{"formula": "a-InGaZnO4 at a low density of 4.75 g/cm³", "case": "O atom (bonded to 2 In and 2 Ga; to 2 In and 1 Ga without the defect; 2.79 Å from the defect) at interstitial H (charge -1; as H on metal; nearest metals Ga at 1.6 Å, In at 2.2 Å, Zn at 3.5 Å, Zn at 3.8 Å and In at 4.0 Å)", "xc": "r2SCAN meta-GGA", "remark": "not checked against measurements; a learned potential made the glass; usually not the lowest form at this charge; without the cell's charged background, about 0.2 eV higher per unit of positive charge; with the core hole its sign may differ", "initial-state ΔBE(O 1s) vs. the O mean in the defect-free film [eV]": 0.24, "initial-state O 1s core-level binding energy shift relative to the same atom in the defect-free structure [eV]": 0.22}